Simulation summary

crystal; symmetry; case; functional; DOS within ~0.4 eV of EF [states/eV per atom]
Ti4NbC2N3; R3m; O substituting for N (site 1 of 3), 16.7% O; DFT-PBEsol; 0.397